Calculated properties

1. MgScRh4 (space group F-43m), neutral Sc vacancy, 24-atom cell: v2-sregTM electronic DOS in a window of about ±0.4 eV centered on the Fermi energy 0.904 states/eV per atom
2. Mg₅In (space group C2/m), zinc substituting for magnesium (ZnMg) (site 3 of 3), site fraction 1/45: LDA (remark: doubtful: it includes the strain energy of another functional's geometry) substitutional energy 0.13 eV
3. Hg₂TeBr₃ (space group P2₁/c), neutral tellurium-on-mercury antisite (TeHg) (4-fold site), 24-site supercell: r2SCAN+D3(BJ) average nearest-neighbor outward relaxation at the defect site 0.046 Å, largest host-atom relaxation distance 0.556 Å
4. HfSn3S6Se2 (space group C2/m), neutral F interstitial, 24-atom cell: r2SCAN largest host-atom relaxation distance 1.740 Å
5. Na₂SnBr₄ (space group Cmmm): SCAN+rVV10 computed widest gap in the density of states around EF 2.905 eV, computed HOMO-LUMO gap 2.905 eV
6. Sr₂Pd₄PSb₃ (space group P-4m2), bismuth substituting for antimony (BiSb) (4-fold site), site fraction 1/12: r2SCAN substitutional energy 0.59 eV
7. AgCu₃Al₂ (space group P3m1), neutral silver vacancy defect (VAg), 54-site supercell: LDA electronic DOS in a window of about ±0.4 eV centered on the Fermi energy 0.300 states/eV per atom
8. In₄As₃Sb (space group P1), germanium substituting for antimony (GeSb), site fraction 1/4: PET-MAD-S 1.6 (machine-learned potential) substitutional energy 0.89 eV
9. TiMo₅IrAg (space group Pmm2), gold substituting for silver (AuAg), site fraction 1/4: HSE06 electronic DOS in a window of about ±0.4 eV centered on the Fermi energy 0.708 states/eV per atom
10. PdNiGe (space group P4/nmm), neutral nitrogen interstitial (Nᵢ), 24-atom supercell, referenced to the pure elements: PBEsol formation enthalpy 3.81 eV
11. Li₂BaCaP₂ (space group C2/m): r2SCAN G_VRH 34.59 GPa, Young's modulus E in the Hill approximation 83.42 GPa, Voigt-Reuss-Hill Poisson ratio ν_VRH 0.206, longitudinal sound velocity vl (polycrystalline) 5.443 km s⁻¹, polycrystalline transverse sound velocity 3.313 km s⁻¹, θD from elastic constants 387.5 K
12. HfS2 (space group R-3m), sheet, 2 layers: r2SCAN+D3(BJ) ionization energy 6.69 eV
13. NaAgTa₂N₄ (space group I-4): PBEsol average electron effective mass 0.67 m_e
14. Sc2Sb2S3Se3 (space group R3m): HSE06+D3(BJ) computed widest gap in the density of states around EF 1.598 eV, computed HOMO-LUMO gap 1.598 eV
15. Fr3OI (space group P63/mmc): PBEsol elastic constant C33 29.17 GPa, elastic constant C44 3.09 GPa, Voigt-Reuss-Hill Poisson ratio ν_VRH 0.281, longitudinal sound velocity vl (polycrystalline) 1.688 km s⁻¹, polycrystalline transverse sound velocity 0.931 km s⁻¹, θD from elastic constants 89.49 K
16. SnC₂O₄ (space group C2/c), phosphorus substituting for carbon (PC), site fraction 1/12: N12 (remark: doubtful: it includes the strain energy of another functional's geometry) substitutional energy 0.28 eV
17. Pt2NiCu5 (space group Pbam), neutral Ni vacancy, 32-atom cell, from the pure elements: PBEsol formation enthalpy 1.17 eV
18. CaSc₄Zn₅ (space group P4/mmm): LDA electronic DOS in a window of about ±0.2 eV centered on the Fermi energy 0.864 states/eV per atom
19. ZrPtNi₄ (space group F-43m): r2SCAN heat of formation -0.50 eV/atom
20. LiH₂SeI (space group Pmma), neutral hydrogen vacancy defect (VH), 40-site supercell: TM net μ_spin per cell 1 μ_B, maximum spin magnetic moment on a single atom 0.355 μ_B
21. V3Rh2Pt3 (space group Pm): r2SCAN heat of formation -0.51 eV/atom
22. TiFeSi (space group Pnma), neutral iron-on-silicon antisite (FeSi), 24-atom supercell, referenced to the pure elements: BEEF-vdW (remark: doubtful: it includes the strain energy of another functional's geometry) formation enthalpy 2.66 eV
23. CdZn₄SeTe₄ (space group Imm2), (100) slab, 8.6 Å thick film: BEEF-vdW (remark: doubtful: it includes the strain energy of another functional's geometry) surface energy σ 0.28 J/m²
24. Mg₂InRu₃Co₆C₃ (space group C2/m): PBEsol electronic DOS in a window of about ±0.4 eV centered on the Fermi energy 0.958 states/eV per atom, DOS spin polarization near EF -33.95 %, highest Γ-point phonon frequency of the simulation cell 765.5 cm⁻¹, maximum spin magnetic moment on a single atom 0.715 μ_B, mixing enthalpy with respect to P4/mmm MgRuCo₂C and P4/mmm InRuCo₂C -4.767 meV per atom